Simulation summary

According to PW91+SOC, a 2D sheet of indium(II) selenide has an electron affinity of 3.65 eV.